First-principles data

formula & space group & case & functional & remark & result \\
\hline
WC-type niobium nitride & - & - & GGA-PBEsol & - & density of states within about 0.2 eV of the Fermi level 0.118 states/eV per atom; energy relative to the rocksalt structure -164.3 meV/atom \\
LuWAs3 & R-3c, rhombohedral & at p = 8 GPa & GGA-PBEsol & - & density of states within about 0.2 eV of the Fermi level 0.657 states/eV per atom \\
dicobalt phosphide & Fm-3m, cubic & - & GGA-PBE & - & density of states within about 0.2 eV of the Fermi level 0.505 states/eV per atom; mean Fermi velocity 5.040 10⁵ m/s \\
BaPtSi3 & I4mm, tetragonal & uniaxially strained by -1.5% along [001], zero transverse strain & GGA-PBEsol & - & density of states within about 0.2 eV of the Fermi level 0.337 states/eV per atom; energy relative to the unstrained cell 2.609 meV/atom; uniaxial stress, positive in tension -2.771 GPa \\
K & Im-3m & - & r²SCAN & doubtful: the k-mesh, or the interpolation on it, may be too coarse & density of states within about 0.2 eV of the Fermi level 0.676 states/eV per atom; mean Fermi velocity 9.107 10⁵ m/s \\
tin ditelluride & P-3m1, trigonal & - & vdW-DF-cx & - & density of states within about 0.2 eV of the Fermi level 0.572 states/eV per atom; mean Fermi velocity 9.099 10⁵ m/s \\
AgIn & Fd-3m, cubic & - & r²SCAN & - & density of states within about 0.2 eV of the Fermi level 0.361 states/eV per atom; mean Fermi velocity 11.56 10⁵ m/s \\
FeNbAs2Cl2 & P-6m2, hexagonal & +2% isotropic strain within the (0001) plane & PBE+D3(BJ) & - & density of states within about 0.2 eV of the Fermi level 0.566 states/eV per atom; spin polarisation near the Fermi level 24.44 %; largest spin moment on one atom 0.519 μB; energy relative to the unstrained cell 4.532 meV/atom; mean in-plane stress, positive in tension 2.145 GPa \\
In2BiF & P4/nmm, tetragonal & -1.6% isotropic strain within the (001) plane & PBE+D3(BJ) & - & density of states within about 0.2 eV of the Fermi level 0.254 states/eV per atom; energy relative to the unstrained cell 3.344 meV/atom; mean in-plane stress, positive in tension -1.162 GPa \\
Ru2PtNi & P2/m, monoclinic & at p = 12 GPa & r²SCAN & - & density of states within about 0.2 eV of the Fermi level 1.381 states/eV per atom; mean Fermi velocity 3.292 10⁵ m/s \\
Heusler LiAg2In & - & - & GGA-PBEsol & - & density of states within about 0.2 eV of the Fermi level 0.270 states/eV per atom; mean Fermi velocity 12.66 10⁵ m/s; shear modulus (Hill average) 21.18 GPa; Young's modulus (Hill average) 58.21 GPa; elastic constant C11 84.55 GPa; elastic constant C12 73.06 GPa \\
K2PbBrF6 & Fm-3m & - & r²SCAN & - & density of states within about 0.2 eV of the Fermi level 0.879 states/eV per atom \\